Relaxed structures from a DFT study of Ta substituting for Al at the Σ5 (310)[001] symmetric tilt grain boundary in L12 Al3Sc

They can include metastable forms and reference structures, such as a clean host or a free molecule. Learned potentials proposed many of the starting structures, and made any amorphous part.

A periodic cell (Al131Sc44Ta), relaxed in r2SCAN with the first 24 atoms held:
176
Lattice="8.1732 0 0 4.0866 12.923 0 0 0 29.1493" pbc="T T T"
Al 3.065 8.679 0.652
Al 7.152 8.679 0.652
Al 3.065 2.18 0.864
Al 7.152 2.18 0.864
Al 1.022 0.281 1.239
Al 5.108 0.281 1.239
Al 5.108 6.674 1.205
Al 9.195 6.674 1.205
Al 3.065 4.714 1.862
Al 7.152 4.714 1.862
Sc 7.152 11.267 1.947
Sc 11.238 11.267 1.947
Al 3.065 8.885 27.265
Al 7.152 8.885 27.265
Al 3.065 2.257 27.366
Al 7.152 2.257 27.366
Sc 5.108 10.694 28.375
Sc 9.195 10.694 28.375
Al 7.152 12.734 28.604
Al 11.238 12.734 28.604
Sc 5.108 3.984 28.725
Sc 9.195 3.984 28.725
Al 3.065 6.12 28.768
Al 7.152 6.12 28.768
Al 5.108 9.313 2.43
Al 9.194 9.313 2.431
Al 1.022 2.92 2.502
Al 5.109 2.92 2.502
Sc 3.065 7.36 3.214
Sc 7.152 7.359 3.215
Al 3.067 0.923 3.254
Al 7.152 0.921 3.254
Al 5.108 5.43 3.848
Al 9.196 5.43 3.848
Al 5.108 11.912 3.849
Al 9.194 11.912 3.849
Sc 3.066 3.519 4.535
Sc 7.152 3.519 4.534
Al 7.151 9.953 4.487
Al 11.237 9.953 4.488
Al 5.108 8.018 5.143
Al 9.195 8.018 5.143
Al 1.022 1.568 5.151
Al 5.108 1.568 5.152
Al 3.064 6.084 5.808
Al 7.151 6.085 5.81
Sc 7.151 12.549 5.787
Sc 11.237 12.547 5.786
Al 5.108 10.605 6.435
Al 9.194 10.605 6.435
Al 5.108 4.151 6.465
Al 9.195 4.15 6.465
Al 3.064 2.206 7.11
Al 7.151 2.204 7.107
Sc 3.063 8.663 7.098
Sc 7.151 8.664 7.101
Al 1.021 0.273 7.734
Al 5.106 0.274 7.734
Al 5.107 6.724 7.731
Al 9.194 6.724 7.731
Sc 3.064 4.786 8.418
Sc 7.149 4.786 8.412
Al 7.151 11.256 8.367
Al 11.237 11.251 8.37
Al 5.104 9.304 9.034
Al 9.196 9.304 9.035
Al 1.019 2.848 9.066
Al 5.107 2.848 9.065
Sc 3.063 0.9 9.681
Sc 7.15 0.895 9.675
Al 3.064 7.367 9.715
Al 7.15 7.37 9.727
Al 5.111 5.465 10.339
Al 9.187 5.465 10.338
Al 5.105 11.905 10.308
Al 9.196 11.906 10.308
Sc 7.15 9.971 10.898
Sc 11.237 9.954 10.912
Al 3.063 3.444 11.025
Al 7.15 3.439 11.012
Al 1.02 1.527 11.664
Al 5.11 1.527 11.665
Al 5.12 8.068 11.745
Al 9.18 8.069 11.744
Sc 3.063 6.045 12.294
Sc 7.151 6.045 12.328
Al 7.151 12.48 12.329
Al 11.237 12.478 12.325
Al 5.125 4.064 12.697
Al 9.175 4.064 12.695
Al 5.107 10.658 12.798
Al 9.193 10.658 12.798
Sc 7.151 2.246 13.826
Sc 3.064 2.256 13.823
Al 1.02 0.174 14.044
Al 5.109 0.174 14.044
Al 5.09 6.725 14.143
Al 9.211 6.726 14.143
Sc 7.15 8.909 14.123
Sc 3.064 8.852 14.167
Al 5.077 4.237 15.256
Al 9.227 4.235 15.254
Al 5.096 10.691 15.457
Al 9.203 10.691 15.456
Ta 3.063 6.166 15.797
Al 7.152 6.258 15.759
Al 7.152 12.621 15.82
Al 11.239 12.643 15.834
Al 5.048 8.124 16.427
Al 9.255 8.124 16.428
Sc 1.017 1.629 16.537
Sc 5.115 1.628 16.538
Al 3.065 3.627 17.044
Al 7.151 3.583 16.958
Al 7.15 9.947 17.059
Al 11.237 9.993 17.101
Sc 5.148 5.54 17.823
Sc 9.154 5.54 17.824
Al 5.111 11.996 17.831
Al 9.194 11.996 17.832
Al 3.065 1.006 18.437
Al 7.152 1.01 18.434
Al 3.063 7.455 18.362
Al 7.151 7.511 18.401
Al 1.032 2.957 19.076
Al 5.1 2.957 19.076
Sc 5.112 9.415 19.113
Sc 9.19 9.415 19.113
Al 3.065 4.899 19.749
Al 7.151 4.902 19.748
Al 7.151 11.356 19.736
Al 11.238 11.357 19.733
Sc 1.022 0.377 20.369
Sc 5.11 0.376 20.368
Al 5.094 6.846 20.391
Al 9.208 6.847 20.391
Al 3.065 2.322 21.022
Al 7.152 2.323 21.025
Al 3.064 8.777 21.039
Al 7.151 8.775 21.043
Sc 5.109 4.268 21.695
Sc 9.195 4.268 21.695
Al 5.112 10.719 21.686
Al 9.191 10.719 21.687
Al 3.065 6.201 22.332
Al 7.152 6.203 22.328
Al 7.153 12.653 22.312
Al 11.239 12.652 22.313
Al 1.019 1.678 22.95
Al 5.111 1.678 22.95
Sc 5.107 8.138 22.992
Sc 9.197 8.138 22.992
Al 3.066 3.631 23.626
Al 7.152 3.631 23.628
Al 7.152 10.078 23.641
Al 11.239 10.078 23.64
Al 5.111 5.566 24.322
Al 9.192 5.566 24.323
Sc 5.109 12.031 24.253
Sc 9.196 12.03 24.253
Al 3.066 1.023 24.883
Al 7.153 1.024 24.882
Al 3.067 7.456 24.94
Al 7.153 7.458 24.941
Sc 1.022 2.966 25.489
Sc 5.108 2.966 25.489
Al 5.106 9.483 25.589
Al 9.196 9.484 25.589
Al 7.151 11.402 26.227
Al 11.237 11.402 26.227
Al 3.065 4.86 26.345
Al 7.152 4.862 26.341
Al 1.022 0.446 26.899
Al 5.108 0.445 26.898
Sc 5.108 6.9 26.946
Sc 9.195 6.9 26.945

A periodic cell (Al131Sc44Ta), relaxed in r2SCAN with the first 24 atoms held:
176
Lattice="8.1732 0 0 4.0866 12.923 0 0 0 29.1493" pbc="T T T"
Al 3.065 8.679 0.652
Al 7.152 8.679 0.652
Al 3.065 2.18 0.864
Al 7.152 2.18 0.864
Al 1.022 0.281 1.239
Al 5.108 0.281 1.239
Al 5.108 6.674 1.205
Al 9.195 6.674 1.205
Al 3.065 4.714 1.862
Al 7.152 4.714 1.862
Sc 7.152 11.267 1.947
Sc 11.238 11.267 1.947
Al 3.065 8.885 27.265
Al 7.152 8.885 27.265
Al 3.065 2.257 27.366
Al 7.152 2.257 27.366
Sc 5.108 10.694 28.375
Sc 9.195 10.694 28.375
Al 7.152 12.734 28.604
Al 11.238 12.734 28.604
Sc 5.108 3.984 28.725
Sc 9.195 3.984 28.725
Al 3.065 6.12 28.768
Al 7.152 6.12 28.768
Al 5.108 9.31 2.432
Al 9.195 9.309 2.432
Al 1.023 2.919 2.5
Al 5.109 2.918 2.5
Sc 3.067 7.355 3.216
Sc 7.153 7.355 3.215
Al 3.066 0.917 3.25
Al 7.154 0.917 3.25
Al 5.11 5.428 3.847
Al 9.196 5.428 3.849
Al 5.108 11.902 3.847
Al 9.195 11.9 3.847
Sc 3.068 3.515 4.528
Sc 7.152 3.515 4.529
Al 7.154 9.941 4.488
Al 11.238 9.942 4.489
Al 1.023 1.559 5.143
Al 5.11 1.56 5.141
Al 5.11 8.009 5.149
Al 9.196 8.008 5.148
Al 3.066 6.077 5.812
Al 7.153 6.076 5.812
Sc 7.153 12.534 5.778
Sc 11.237 12.535 5.779
Al 5.109 10.586 6.432
Al 9.196 10.584 6.431
Al 5.11 4.146 6.462
Al 9.196 4.145 6.458
Al 3.064 2.195 7.091
Al 7.155 2.196 7.091
Sc 3.067 8.641 7.116
Sc 7.153 8.641 7.116
Al 1.022 0.255 7.711
Al 5.108 0.254 7.717
Al 9.197 6.71 7.75
Al 5.11 6.71 7.755
Sc 3.066 4.775 8.404
Sc 7.152 4.776 8.408
Al 7.151 11.229 8.358
Al 11.24 11.23 8.358
Al 1.022 2.83 9.033
Al 9.197 9.277 9.046
Al 5.108 2.836 9.056
Al 5.111 9.268 9.052
Sc 3.064 0.872 9.643
Sc 7.151 0.875 9.641
Al 3.069 7.335 9.772
Al 7.156 7.338 9.767
Al 5.108 11.884 10.284
Al 9.196 11.886 10.29
Al 9.201 5.438 10.371
Al 5.107 5.45 10.373
Sc 7.157 9.949 10.908
Sc 11.237 9.95 10.905
Al 3.065 3.42 10.978
Al 7.157 3.419 10.991
Al 1.014 1.496 11.604
Al 5.111 1.502 11.623
Al 5.109 8.047 11.779
Al 9.204 8.049 11.792
Al 7.154 12.476 12.307
Al 11.235 12.483 12.305
Sc 3.056 5.962 12.45
Sc 7.178 5.984 12.423
Al 5.12 3.995 12.659
Al 9.196 3.985 12.657
Al 5.111 10.668 12.78
Al 9.198 10.679 12.779
Sc 3.037 2.222 13.759
Sc 7.174 2.276 13.836
Al 1.011 0.192 14.013
Al 5.115 0.214 14.017
Al 5.119 6.86 14.222
Al 9.215 6.853 14.2
Sc 3.078 9.011 14.162
Sc 7.156 8.992 14.162
Al 4.847 4.309 15.179
Ta 9.345 4.336 15.22
Al 5.109 10.775 15.446
Al 9.199 10.786 15.439
Al 7.202 6.168 15.707
Al 3.036 6.344 15.8
Al 7.156 12.647 15.808
Al 11.233 12.664 15.825
Al 9.176 8.254 16.431
Sc 1.031 1.676 16.501
Sc 5.088 1.68 16.517
Al 5.121 8.242 16.452
Al 7.175 3.649 16.883
Al 3.028 3.62 17.141
Al 11.239 10.037 17.085
Al 7.151 10.054 17.091
Sc 5.115 5.592 17.805
Sc 9.189 5.592 17.828
Al 5.105 12.03 17.837
Al 9.193 12.032 17.84
Al 3.065 1.038 18.437
Al 7.143 1.056 18.421
Al 3.075 7.519 18.432
Al 7.142 7.517 18.408
Al 0.999 2.982 19.093
Al 5.118 2.996 19.064
Sc 5.107 9.429 19.121
Sc 9.192 9.43 19.118
Al 3.071 4.921 19.74
Al 7.141 4.919 19.724
Al 7.149 11.375 19.735
Al 11.235 11.378 19.728
Sc 1.016 0.39 20.374
Sc 5.109 0.397 20.369
Al 5.108 6.858 20.392
Al 9.193 6.86 20.402
Al 3.061 2.338 21.018
Al 7.149 2.334 21.032
Al 7.152 8.786 21.05
Al 3.062 8.788 21.052
Sc 5.109 4.279 21.691
Sc 9.19 4.279 21.697
Al 5.106 10.73 21.693
Al 9.194 10.731 21.691
Al 3.062 6.214 22.328
Al 7.152 6.215 22.324
Al 7.15 12.667 22.314
Al 11.236 12.665 22.315
Al 1.021 1.687 22.954
Al 5.105 1.688 22.952
Sc 5.107 8.144 23
Sc 9.195 8.147 23.004
Al 3.064 3.635 23.624
Al 7.15 3.637 23.627
Al 7.151 10.085 23.644
Al 11.237 10.085 23.645
Al 5.109 5.572 24.325
Al 9.192 5.573 24.326
Sc 5.107 12.036 24.256
Sc 9.194 12.036 24.256
Al 3.064 1.029 24.883
Al 7.152 1.03 24.881
Al 3.066 7.462 24.944
Al 7.153 7.462 24.943
Sc 1.022 2.97 25.491
Sc 5.107 2.97 25.493
Al 5.107 9.488 25.593
Al 9.194 9.489 25.594
Al 7.15 11.405 26.229
Al 11.237 11.405 26.228
Al 3.064 4.865 26.343
Al 7.152 4.865 26.343
Al 1.022 0.448 26.901
Al 5.108 0.449 26.9
Sc 5.108 6.903 26.947
Sc 9.195 6.903 26.946

A periodic cell (Al131Sc44Ta), relaxed in r2SCAN with the first 24 atoms held:
176
Lattice="8.1732 0 0 4.0866 12.923 0 0 0 29.1493" pbc="T T T"
Al 3.065 8.679 0.652
Al 7.152 8.679 0.652
Al 3.065 2.18 0.864
Al 7.152 2.18 0.864
Al 1.022 0.281 1.239
Al 5.108 0.281 1.239
Al 5.108 6.674 1.205
Al 9.195 6.674 1.205
Al 3.065 4.714 1.862
Al 7.152 4.714 1.862
Sc 7.152 11.267 1.947
Sc 11.238 11.267 1.947
Al 3.065 8.885 27.265
Al 7.152 8.885 27.265
Al 3.065 2.257 27.366
Al 7.152 2.257 27.366
Sc 5.108 10.694 28.375
Sc 9.195 10.694 28.375
Al 7.152 12.734 28.604
Al 11.238 12.734 28.604
Sc 5.108 3.984 28.725
Sc 9.195 3.984 28.725
Al 3.065 6.12 28.768
Al 7.152 6.12 28.768
Al 5.108 9.306 2.43
Al 9.195 9.307 2.432
Al 1.022 2.915 2.501
Al 5.109 2.916 2.502
Sc 3.064 7.348 3.217
Sc 7.152 7.347 3.217
Al 3.066 0.915 3.253
Al 7.151 0.915 3.253
Al 5.107 11.897 3.848
Al 9.194 11.901 3.847
Al 5.108 5.418 3.852
Al 9.194 5.418 3.851
Sc 3.064 3.506 4.535
Sc 7.153 3.506 4.535
Al 7.149 9.936 4.484
Al 11.238 9.936 4.484
Al 5.107 7.998 5.143
Al 9.194 7.999 5.146
Al 1.021 1.553 5.154
Al 5.107 1.553 5.151
Al 3.062 6.061 5.818
Al 7.152 6.061 5.818
Sc 7.15 12.53 5.78
Sc 11.237 12.53 5.781
Al 5.107 10.577 6.425
Al 9.194 10.579 6.427
Al 5.108 4.129 6.473
Al 9.194 4.128 6.477
Al 3.068 2.183 7.108
Al 7.145 2.183 7.109
Sc 3.063 8.631 7.099
Sc 7.149 8.631 7.099
Al 1.019 0.246 7.723
Al 5.107 0.249 7.726
Al 5.106 6.696 7.745
Al 9.194 6.695 7.751
Sc 3.064 4.755 8.432
Sc 7.147 4.755 8.433
Al 7.146 11.221 8.351
Al 11.238 11.222 8.351
Al 5.106 9.263 9.024
Al 9.192 9.267 9.028
Al 1.019 2.81 9.079
Al 5.106 2.815 9.073
Sc 3.067 0.859 9.663
Sc 7.144 0.859 9.665
Al 3.065 7.33 9.748
Al 7.146 7.331 9.748
Al 5.105 11.869 10.277
Al 9.192 11.878 10.309
Al 5.104 5.436 10.376
Al 9.191 5.443 10.369
Sc 7.153 9.934 10.882
Sc 11.231 9.933 10.883
Al 3.054 3.39 11.025
Al 7.157 3.391 11.025
Al 1.019 1.42 11.739
Al 5.106 1.46 11.665
Al 9.191 8.041 11.752
Al 5.106 8.065 11.781
Al 7.115 12.453 12.35
Sc 3.06 5.992 12.384
Sc 7.151 5.99 12.384
Al 11.27 12.451 12.357
Al 5.105 3.989 12.693
Al 9.192 3.99 12.672
Al 5.106 10.681 12.746
Al 9.193 10.65 12.772
Sc 3.049 2.205 13.829
Sc 7.161 2.201 13.828
Al 5.101 0.148 14.057
Sc 3.075 8.963 14.14
Sc 7.136 8.965 14.139
Ta 1.026 0.042 14.237
Al 5.106 6.813 14.184
Al 9.193 6.854 14.185
Al 5.11 4.284 15.222
Al 9.196 4.316 15.197
Al 9.191 10.71 15.431
Al 5.104 10.643 15.506
Al 3.062 6.288 15.778
Al 7.154 6.289 15.777
Al 7.18 12.65 15.892
Al 11.211 12.65 15.883
Al 5.108 8.204 16.436
Sc 5.111 1.724 16.541
Sc 1.022 1.762 16.524
Al 9.194 8.199 16.456
Al 3.081 3.672 17.018
Al 7.137 3.672 17.021
Al 7.196 10.02 17.098
Al 11.189 10.019 17.098
Sc 5.109 5.609 17.796
Sc 9.196 5.581 17.804
Al 9.196 12.036 17.819
Al 5.109 12.075 17.774
Al 3.082 1.059 18.436
Al 7.136 1.058 18.437
Al 3.058 7.52 18.433
Al 7.159 7.521 18.433
Al 1.023 3.016 19.087
Al 5.11 3.007 19.082
Sc 9.195 9.429 19.131
Sc 5.108 9.454 19.086
Al 3.067 4.934 19.732
Al 7.15 4.935 19.731
Al 7.161 11.387 19.729
Al 11.228 11.388 19.731
Sc 1.023 0.401 20.347
Sc 5.109 0.399 20.376
Al 5.109 6.876 20.393
Al 9.197 6.867 20.399
Al 3.064 2.351 21.018
Al 7.153 2.351 21.018
Al 3.068 8.797 21.048
Al 7.15 8.796 21.048
Sc 5.109 4.291 21.689
Sc 9.196 4.296 21.692
Al 5.109 10.74 21.674
Al 9.196 10.74 21.692
Al 3.067 6.227 22.323
Al 7.151 6.227 22.323
Al 7.152 12.672 22.309
Al 11.24 12.671 22.309
Al 1.023 1.696 22.945
Al 5.108 1.697 22.951
Sc 5.109 8.159 23
Sc 9.196 8.154 23.003
Al 3.066 3.645 23.624
Al 7.152 3.645 23.624
Al 7.154 10.093 23.643
Al 11.239 10.093 23.643
Sc 5.109 12.042 24.249
Al 5.109 5.579 24.322
Al 9.195 5.579 24.323
Sc 9.195 12.044 24.255
Al 3.065 1.036 24.877
Al 7.154 1.035 24.877
Al 3.067 7.469 24.942
Al 7.154 7.469 24.941
Sc 1.022 2.975 25.489
Sc 5.109 2.975 25.49
Al 5.108 9.494 25.592
Al 9.195 9.493 25.592
Al 7.151 11.407 26.227
Al 11.238 11.408 26.227
Al 3.066 4.867 26.343
Al 7.152 4.867 26.342
Al 1.021 0.452 26.898
Al 5.109 0.45 26.898
Sc 5.109 6.905 26.945
Sc 9.195 6.904 26.946

A slab (Al131Sc44Ta), relaxed in r2SCAN with the first 24 atoms held:
176
Lattice="8.1732 0 0 4.0866 12.923 0 0 0 42.1" pbc="T T F"
Al 3.065 2.261 19.645
Al 7.152 2.261 19.645
Al 3.065 8.894 19.55
Al 7.152 8.894 19.55
Sc 5.108 10.706 20.662
Sc 9.195 10.706 20.662
Al 7.152 12.741 20.888
Al 11.238 12.741 20.888
Sc 5.108 3.992 20.997
Sc 9.195 3.992 20.997
Al 3.065 6.126 21.046
Al 7.152 6.126 21.046
Al 3.065 8.679 22.084
Al 7.152 8.679 22.084
Al 3.065 2.187 22.296
Al 7.152 2.187 22.296
Al 5.108 6.667 22.637
Al 9.195 6.667 22.637
Al 1.022 0.276 22.675
Al 5.108 0.276 22.675
Al 3.065 4.716 23.289
Al 7.152 4.716 23.289
Sc 7.152 11.261 23.374
Sc 11.238 11.261 23.374
Al 5.122 6.707 6.511
Al 9.183 6.71 6.511
Sc 7.151 8.952 6.596
Sc 3.065 8.884 6.664
Al 5.125 4.277 7.49
Al 9.173 4.279 7.493
Al 5.082 10.767 7.6
Al 9.223 10.767 7.598
Al 7.152 12.459 8.041
Al 3.066 6.314 8.185
Al 7.153 6.332 8.194
Al 11.239 12.527 8.189
Sc 1.031 1.653 8.615
Sc 5.101 1.653 8.617
Al 5.093 8.231 8.782
Al 9.206 8.232 8.779
Al 3.064 3.629 9.287
Al 7.151 3.634 9.308
Al 7.155 10.027 9.379
Ta 11.237 10.018 9.369
Al 5.049 11.967 10.031
Al 9.254 11.968 10.03
Sc 5.118 5.581 10.141
Sc 9.185 5.583 10.141
Al 3.066 1.001 10.597
Al 7.152 1.051 10.618
Al 3.066 7.544 10.725
Al 7.152 7.504 10.729
Al 1.023 2.968 11.3
Al 5.107 2.967 11.3
Sc 5.127 9.415 11.455
Sc 9.178 9.415 11.454
Al 11.239 11.357 11.925
Al 3.065 4.886 12.011
Al 7.153 4.883 12.016
Al 7.153 11.399 11.968
Sc 1.027 0.394 12.61
Sc 5.103 0.395 12.609
Al 5.098 6.837 12.7
Al 9.207 6.837 12.7
Al 3.065 2.328 13.265
Al 7.152 2.328 13.258
Al 3.065 8.789 13.371
Al 7.151 8.789 13.358
Sc 5.108 4.262 13.969
Sc 9.196 4.262 13.969
Al 5.093 10.742 13.965
Al 9.213 10.744 13.965
Al 3.065 6.2 14.629
Al 7.152 6.201 14.625
Al 7.153 12.674 14.568
Al 11.239 12.668 14.56
Al 1.026 1.683 15.211
Al 5.104 1.684 15.211
Sc 5.109 8.145 15.292
Sc 9.196 8.146 15.292
Al 3.065 3.632 15.902
Al 7.152 3.629 15.899
Al 7.152 10.088 15.928
Al 11.238 10.087 15.931
Sc 5.108 12.041 16.523
Sc 9.197 12.041 16.523
Al 5.111 5.567 16.609
Al 9.193 5.567 16.608
Al 3.064 1.033 17.149
Al 7.152 1.033 17.148
Al 3.065 7.459 17.23
Al 7.151 7.461 17.229
Sc 1.022 2.966 17.766
Sc 5.109 2.966 17.766
Al 5.11 9.496 17.875
Al 9.194 9.496 17.876
Al 7.152 11.412 18.506
Al 11.239 11.412 18.505
Al 3.066 4.865 18.624
Al 7.153 4.866 18.621
Al 1.022 0.452 19.175
Al 5.11 0.452 19.175
Sc 5.108 6.91 19.227
Sc 9.195 6.91 19.226
Al 1.021 2.923 23.929
Al 5.107 2.923 23.929
Al 5.109 9.308 23.863
Al 9.196 9.308 23.864
Sc 3.065 7.354 24.644
Sc 7.151 7.354 24.644
Al 3.064 0.916 24.686
Al 7.15 0.916 24.686
Al 5.108 5.429 25.287
Al 9.194 5.429 25.287
Al 5.109 11.904 25.281
Al 9.196 11.904 25.281
Al 7.152 9.945 25.919
Al 11.239 9.946 25.919
Sc 3.063 3.516 25.959
Sc 7.15 3.516 25.958
Al 1.021 1.565 26.587
Al 5.107 1.565 26.587
Al 5.108 8.012 26.576
Al 9.195 8.012 26.576
Al 3.063 6.079 27.248
Al 7.15 6.079 27.248
Sc 7.152 12.541 27.221
Sc 11.238 12.541 27.221
Al 5.107 4.146 27.904
Al 9.193 4.146 27.904
Al 5.107 10.597 27.869
Al 9.194 10.597 27.869
Al 3.064 2.208 28.544
Al 7.15 2.208 28.544
Sc 3.065 8.654 28.533
Sc 7.151 8.654 28.533
Al 1.022 0.276 29.169
Al 5.108 0.277 29.169
Al 5.108 6.727 29.18
Al 9.194 6.727 29.18
Al 7.152 11.25 29.812
Al 11.238 11.25 29.812
Sc 3.064 4.791 29.866
Sc 7.151 4.791 29.867
Al 1.022 2.849 30.499
Al 5.108 2.849 30.499
Al 5.108 9.301 30.47
Al 9.194 9.301 30.47
Sc 3.065 0.907 31.114
Sc 7.151 0.907 31.114
Al 3.064 7.376 31.181
Al 7.151 7.376 31.181
Al 5.108 11.906 31.743
Al 9.195 11.906 31.743
Al 5.108 5.421 31.834
Al 9.195 5.421 31.834
Sc 7.152 9.973 32.369
Sc 11.239 9.973 32.369
Al 3.064 3.471 32.478
Al 7.15 3.471 32.478
Al 1.022 1.52 33.117
Al 5.108 1.52 33.117
Al 5.107 8.034 33.09
Al 9.193 8.034 33.09
Sc 3.064 6.075 33.779
Sc 7.151 6.075 33.779
Al 7.151 12.476 33.857
Al 11.238 12.476 33.857
Al 5.108 4.102 34.297
Al 9.194 4.102 34.297
Al 5.11 10.724 34.255
Al 9.197 10.724 34.255
Sc 3.064 2.188 35.085
Sc 7.151 2.188 35.084
Al 1.019 0.212 35.593
Al 5.106 0.212 35.593

A slab (Al131Sc44Ta), relaxed in r2SCAN with the first 24 atoms held:
176
Lattice="8.1732 0 0 4.0866 12.923 0 0 0 42.1" pbc="T T F"
Al 3.065 2.261 19.645
Al 7.152 2.261 19.645
Al 3.065 8.894 19.55
Al 7.152 8.894 19.55
Sc 5.108 10.706 20.662
Sc 9.195 10.706 20.662
Al 7.152 12.741 20.888
Al 11.238 12.741 20.888
Sc 5.108 3.992 20.997
Sc 9.195 3.992 20.997
Al 3.065 6.126 21.046
Al 7.152 6.126 21.046
Al 3.065 8.679 22.084
Al 7.152 8.679 22.084
Al 3.065 2.187 22.296
Al 7.152 2.187 22.296
Al 5.108 6.667 22.637
Al 9.195 6.667 22.637
Al 1.022 0.276 22.675
Al 5.108 0.276 22.675
Al 3.065 4.716 23.289
Al 7.152 4.716 23.289
Sc 7.152 11.261 23.374
Sc 11.238 11.261 23.374
Al 9.199 6.647 6.442
Al 5.108 6.697 6.514
Sc 3.113 8.897 6.691
Sc 7.106 8.897 6.69
Al 9.192 4.253 7.433
Al 5.109 4.271 7.505
Al 5.111 10.775 7.623
Al 9.196 10.84 7.632
Al 7.115 12.498 8.054
Al 11.278 12.497 8.054
Al 3.048 6.293 8.175
Al 7.171 6.296 8.173
Sc 1.023 1.625 8.635
Sc 5.11 1.617 8.622
Ta 9.197 8.26 8.685
Al 5.107 8.195 8.819
Al 3.068 3.624 9.282
Al 7.148 3.622 9.281
Al 7.169 10.027 9.417
Al 11.224 10.027 9.415
Sc 9.196 5.566 10.131
Al 5.109 11.976 10.069
Al 9.196 11.999 10.072
Sc 5.109 5.582 10.153
Al 3.065 1.016 10.614
Al 7.154 1.016 10.617
Al 3.017 7.53 10.684
Al 7.203 7.531 10.685
Al 1.022 2.963 11.289
Al 5.111 2.963 11.297
Sc 5.109 9.409 11.473
Sc 9.197 9.438 11.461
Al 3.065 4.897 12.012
Al 7.154 4.896 12.011
Al 7.144 11.373 11.989
Al 11.249 11.374 11.989
Sc 1.023 0.384 12.603
Sc 5.109 0.383 12.603
Al 5.11 6.837 12.699
Al 9.197 6.836 12.708
Al 3.066 2.326 13.258
Al 7.152 2.326 13.259
Al 3.067 8.774 13.347
Al 7.151 8.774 13.347
Sc 5.109 4.261 13.96
Sc 9.196 4.253 13.965
Al 5.11 10.736 13.973
Al 9.197 10.736 13.975
Al 3.066 6.193 14.627
Al 7.153 6.194 14.628
Al 7.154 12.671 14.572
Al 11.238 12.671 14.573
Al 1.023 1.68 15.211
Al 5.109 1.682 15.211
Sc 5.109 8.144 15.282
Sc 9.196 8.144 15.292
Al 3.068 3.628 15.897
Al 7.151 3.629 15.897
Al 7.154 10.086 15.926
Al 11.238 10.086 15.926
Sc 5.109 12.04 16.526
Sc 9.195 12.04 16.53
Al 5.108 5.565 16.608
Al 9.196 5.564 16.607
Al 3.066 1.031 17.148
Al 7.151 1.031 17.149
Al 3.067 7.46 17.225
Al 7.15 7.459 17.226
Sc 1.022 2.965 17.763
Sc 5.109 2.965 17.765
Al 5.109 9.493 17.874
Al 9.195 9.494 17.876
Al 7.153 11.412 18.506
Al 11.239 11.412 18.506
Al 3.066 4.864 18.622
Al 7.152 4.864 18.622
Al 1.022 0.451 19.175
Al 5.109 0.453 19.176
Sc 5.109 6.91 19.229
Sc 9.195 6.909 19.224
Al 1.021 2.922 23.929
Al 5.107 2.922 23.93
Al 5.109 9.308 23.863
Al 9.196 9.308 23.864
Sc 3.065 7.353 24.644
Sc 7.152 7.353 24.644
Al 3.064 0.915 24.686
Al 7.15 0.915 24.686
Al 5.108 5.429 25.287
Al 9.194 5.429 25.287
Al 5.109 11.903 25.281
Al 9.196 11.903 25.281
Al 7.152 9.945 25.919
Al 11.238 9.945 25.919
Sc 3.063 3.515 25.959
Sc 7.15 3.515 25.959
Al 1.021 1.564 26.587
Al 5.107 1.564 26.587
Al 5.108 8.012 26.575
Al 9.195 8.011 26.576
Al 3.064 6.079 27.248
Al 7.15 6.079 27.248
Sc 7.152 12.54 27.221
Sc 11.239 12.54 27.221
Al 5.107 4.146 27.904
Al 9.194 4.146 27.904
Al 5.108 10.597 27.869
Al 9.194 10.596 27.869
Al 3.064 2.207 28.544
Al 7.151 2.207 28.544
Sc 3.065 8.654 28.533
Sc 7.151 8.654 28.533
Al 1.022 0.276 29.169
Al 5.109 0.276 29.169
Al 5.108 6.726 29.18
Al 9.194 6.726 29.18
Al 7.152 11.249 29.813
Al 11.239 11.249 29.813
Sc 3.064 4.79 29.867
Sc 7.151 4.79 29.867
Al 1.022 2.849 30.499
Al 5.109 2.849 30.499
Al 5.108 9.3 30.47
Al 9.194 9.3 30.47
Sc 3.065 0.907 31.114
Sc 7.152 0.906 31.114
Al 3.064 7.375 31.181
Al 7.151 7.375 31.181
Al 5.109 11.906 31.744
Al 9.195 11.906 31.744
Al 5.108 5.421 31.834
Al 9.195 5.421 31.834
Sc 7.152 9.973 32.369
Sc 11.239 9.973 32.369
Al 3.064 3.47 32.478
Al 7.151 3.471 32.478
Al 1.022 1.519 33.117
Al 5.108 1.519 33.117
Al 5.107 8.033 33.09
Al 9.194 8.033 33.09
Sc 3.064 6.075 33.779
Sc 7.151 6.075 33.779
Al 7.152 12.476 33.857
Al 11.238 12.476 33.857
Al 5.108 4.101 34.297
Al 9.194 4.101 34.297
Al 5.11 10.724 34.255
Al 9.197 10.724 34.255
Sc 3.064 2.187 35.085
Sc 7.151 2.187 35.085
Al 1.02 0.211 35.593
Al 5.106 0.211 35.593
